Computed values

DFT-r2SCAN gives an O atom (bonded to 1 In and 3 Zn; 2.89 Å from the defect) (the lower in shift of 2 such) at an O vacancy holding one H (charge +1; as H on metal; the missing O was bonded to 1 In and 4 Zn; nearest metals Zn at 1.8 Å, Zn at 2.2 Å, In at 2.2 Å, Zn at 2.6 Å and Zn at 2.7 Å) in indium zinc oxide (amorphous, 1 In per 5 Zn) (remark: not checked against measurements; a learned potential made the glass; without the cell's charged background, about 0.2 eV higher per unit of positive charge; with the core hole its sign may differ) an O 1s BE shift (initial state only) vs. mean O BE of the defect-free film of -0.01 eV and an O 1s binding energy shift without final-state effects, relative to the same atom in the absence of the defect of -0.21 eV.